First-principles data

[optB86b-vdW] hexagonal Ga2Sb (P63/mmc, #194), under uniaxial strain of +2.4% in the [0001] direction, other dimensions fixed: density of states N(E) averaged over approximately E_F ± 0.2 eV = 0.419 states/eV per atom
[DFT (PBEsol)] orthorhombic CdZnTe2 (Pmc21, #26): enthalpy of formation = -0.4 eV/atom
[vdW-DF2] orthorhombic MnCoNi4 (Pmm2, #25): V/N = 12 A^3/atom
[mBJ] NaCdPS4 (I-4): electron band mass = 3.17 m₀